Computed values

Within BEEF-vdW, a monoclinic As2 In5 N1 P2(010) slab [Cm] (8.2 Å slab) is found to have an ionization energy of 5.3 eV.

a monoclinic S2 Se1 Te2 Zn5(010) slab [Cm] (6.0 Å slab) was studied in DFT (LDA), where its ionization energy equals 5.8 eV.

Within DFT-HSE06, the (001) surface of GdNbO4 [I41/a] (8.3 Å film) is found to have an ionization energy of 8.2 eV.

a trigonal Al3 As3 Ga1 Sb1(11-20) slab [P3m1] (8.2 Å slab) was studied in MS-PBEl, where its ionization energy equals 5.3 eV.

Within DFT-HSE06, a trigonal Al2 Ga3 In1 N6(10-10) slab [P31m] (4.8 Å slab) is found to have an ionization energy of 6.3 eV.

a monoclinic Ge1 Se3 Sr1(001) slab [C2/m] (14.1 Å slab) was studied in MS-B86bl, where its ionization energy equals 5.0 eV.

Within DFT-HSE06, the (100) surface of Cs2UO4 [I4/mmm] (8.7 Å film) is found to have an ionization energy of 4.4 eV.

a trigonal Cu2 Se2 Sr1(11-20) slab [P-3m1] (8.2 Å slab) was studied in WC, where its ionization energy equals 3.7 eV.

Within vdW-DF3-opt2, an orthorhombic Ag1 Ba1 Se3 Y1(110) slab [Cmcm] (12.1 Å slab) is found to have an ionization energy of 5.0 eV.

The (100) surface of Tl2HSBr [P21/m] (6.0 Å film) was studied in HSEsol, where its ionization energy equals 5.5 eV.

A neutral S-site vacancy (VS) in a sheet of Hf1 S2 Se4 Sn2 (supercell of 27 atoms) was studied in DFT (LDA) (remark: doubtful), where its ionization energy equals 6.0 eV.

a rhombohedral Ga2 In3 P4 Sb1(11-20) slab [R3m] (4.1 Å slab) was studied in N12-SX, where its ionization energy equals 5.6 eV.